{"formula": "La₂RhCuAs₂ (101̄2) surface", "sg": "P6̄m2, No. 187", "xc": "PET-MAD", "E_ads(N₂, molecular) (MLIP energies and geometries) [eV]": -0.83}
{"formula": "NbRuAs (210) surface", "sg": "Pnma, No. 62", "xc": "PET-MAD", "E_ads(N₂, molecular) (MLIP energies and geometries) [eV]": -0.72}